Computed values

Task: estimate the r²SCAN+rVV10 result for Sr3Ce2ZrAs6 (space group C2/m, monoclinic).
Answer: As 4p PDOS per atom integrated over occupied states 4.1 and centroid of the occupied As 4p PDOS (E_VBM = 0) -1.54 eV

Task: estimate the DFT-r2SCAN result for HfTiP (space group Pnma, orthorhombic).
Answer: Hf 5d PDOS per atom integrated over occupied states 3.2, DOS-weighted average of E − EF over occupied Hf 5d states -2.38 eV, Ti 3d PDOS per atom integrated over occupied states 3.1, DOS-weighted average of E − EF over occupied Ti 3d states -1.48 eV, P 3p PDOS per atom integrated over occupied states 3.8 and DOS-weighted average of E − EF over occupied P 3p states -4.36 eV

Q: What does r²SCAN+rVV10 give for FePd2Te6 (space group C2/m)?
A: The Fe 3d PDOS per atom integrated over occupied states is 6.6, the DOS-weighted average of E − EF over occupied Fe 3d states is -3.00 eV, the Pd 4d PDOS per atom integrated over occupied states is 9.1, the DOS-weighted average of E − EF over occupied Pd 4d states is -3.89 eV, the Te 5s PDOS per atom integrated over occupied states is 1.9 and the DOS-weighted average of E − EF over occupied Te 5s states is -11.68 eV.

Task: estimate the r²SCAN+rVV10 result for TaSb (space group P4/nmm, tetragonal).
Answer: Ta 5d PDOS per atom integrated over occupied states 4.2, DOS-weighted average of E − EF over occupied Ta 5d states -2.73 eV, Sb 5s PDOS per atom integrated over occupied states 1.6, DOS-weighted average of E − EF over occupied Sb 5s states -9.91 eV, Sb 5p PDOS per atom integrated over occupied states 3.3 and DOS-weighted average of E − EF over occupied Sb 5p states -4.01 eV

Q: What does r²SCAN+rVV10 give for La3Sb2Se (space group P-3m1)?
A: The Sb 5p PDOS per atom integrated over occupied states is 3.7, the DOS-weighted average of E − EF over occupied Sb 5p states is -2.24 eV, the Se 4p PDOS per atom integrated over occupied states is 4.5 and the DOS-weighted average of E − EF over occupied Se 4p states is -4.26 eV.

Q: What does DFT-r2SCAN give for Y5RuPd2 (space group Pbam, orthorhombic)?
A: The Y 4d PDOS per atom integrated over occupied states is 1.9, the DOS-weighted average of E − EF over occupied Y 4d states is -1.92 eV, the Ru 4d PDOS per atom integrated over occupied states is 7.6, the DOS-weighted average of E − EF over occupied Ru 4d states is -2.14 eV, the Pd 4d PDOS per atom integrated over occupied states is 9.3 and the DOS-weighted average of E − EF over occupied Pd 4d states is -3.41 eV.

Task: estimate the DFT-r2SCAN result for Eu6TeO12 (space group R-3, rhombohedral).
Answer: Te 5p PDOS per atom integrated over occupied states 1.3, centroid of the occupied Te 5p PDOS (E_VBM = 0) -5.93 eV, O 2p PDOS per atom integrated over occupied states 4.8 and centroid of the occupied O 2p PDOS (E_VBM = 0) -2.67 eV

Task: estimate the DFT-r2SCAN result for Hf2Ir5Si3 (space group Cmc21, orthorhombic).
Answer: Hf 5d PDOS per atom integrated over occupied states 3.1, DOS-weighted average of E − EF over occupied Hf 5d states -3.64 eV, Ir 5d PDOS per atom integrated over occupied states 8.0, DOS-weighted average of E − EF over occupied Ir 5d states -3.90 eV, Si 3p PDOS per atom integrated over occupied states 2.8 and DOS-weighted average of E − EF over occupied Si 3p states -5.31 eV

Task: estimate the r²SCAN+rVV10 result for C12H14FeN2O2S2 (space group P-1).
Answer: N 2p PDOS per atom integrated over occupied states 3.2, centroid of the occupied N 2p PDOS (E_VBM = 0) -5.99 eV, H 1s PDOS per atom integrated over occupied states 0.7, centroid of the occupied H 1s PDOS (E_VBM = 0) -6.57 eV, Fe 3d PDOS per atom integrated over occupied states 6.7 and centroid of the occupied Fe 3d PDOS (E_VBM = 0) -2.51 eV

Q: What does DFT-r2SCAN give for TaCrP (space group Pnma, orthorhombic)?
A: The Ta 5d PDOS per atom integrated over occupied states is 4.2, the DOS-weighted average of E − EF over occupied Ta 5d states is -3.27 eV, the Cr 3d PDOS per atom integrated over occupied states is 5.3, the DOS-weighted average of E − EF over occupied Cr 3d states is -2.18 eV, the P 3p PDOS per atom integrated over occupied states is 3.6 and the DOS-weighted average of E − EF over occupied P 3p states is -5.57 eV.

Task: estimate the DFT-r2SCAN result for Ca3Y2TaN6 (space group C2/m, monoclinic).
Answer: Y 4d PDOS per atom integrated over occupied states 1.4, DOS-weighted average of E − EF over occupied Y 4d states -1.87 eV, Ta 5d PDOS per atom integrated over occupied states 2.7, DOS-weighted average of E − EF over occupied Ta 5d states -2.63 eV, N 2p PDOS per atom integrated over occupied states 4.4 and DOS-weighted average of E − EF over occupied N 2p states -1.54 eV

Q: What does r²SCAN+rVV10 give for YScTe2 (space group R3m, rhombohedral)?
A: The Te 5p PDOS per atom integrated over occupied states is 4.6 and the DOS-weighted average of E − EF over occupied Te 5p states is -4.43 eV.

Task: estimate the DFT-r2SCAN result for Mo2NiRh9 (space group P-1, triclinic).
Answer: Mo 4d PDOS per atom integrated over occupied states 5.0, DOS-weighted average of E − EF over occupied Mo 4d states -3.28 eV, Ni 3d PDOS per atom integrated over occupied states 8.8, DOS-weighted average of E − EF over occupied Ni 3d states -1.94 eV, Rh 4d PDOS per atom integrated over occupied states 8.2 and DOS-weighted average of E − EF over occupied Rh 4d states -3.14 eV

Q: What does r²SCAN+U give for BaAg2CuF6 (space group P21/c, monoclinic)?
A: The F 2p PDOS per atom integrated over occupied states is 5.8 and the centroid of the occupied F 2p PDOS (E_VBM = 0) is -3.80 eV.

Task: estimate the DFT-r2SCAN result for Y4CON2 (space group I4/mmm, tetragonal).
Answer: N 2p PDOS per atom integrated over occupied states 4.2 and DOS-weighted average of E − EF over occupied N 2p states -2.43 eV

Q: What does DFT-r2SCAN give for Sr2CaGa2 (space group R-3m, rhombohedral)?
A: The Ga 4s PDOS per atom integrated over occupied states is 1.5, the DOS-weighted average of E − EF over occupied Ga 4s states is -5.70 eV, the Ga 4p PDOS per atom integrated over occupied states is 3.1 and the DOS-weighted average of E − EF over occupied Ga 4p states is -1.22 eV.